Computed values

PBEsol gives iron in an interstitial position in cubic diamond (C) (in the q = -2 charge state) (remark: from a small supercell, whose images affect the defect strongly) a nearest-neighbor Fe–C distance of 1.68 Å, a Fe–C stretching force constant for the nearest C atom of 36.9 eV/Å², a distance from Fe to each of its 2nd to 4th closest C neighbours of 1.80 Å, a bond-stretching force constant between iron and each of its 2nd to 4th closest carbon atoms of 21.3 eV/Å², a d(Fe–C) for the 5th–6th nearest C atoms of 1.83 Å and a Fe–C stretching force constant for the 5th to 6th nearest C atoms of 21.4 eV/Å².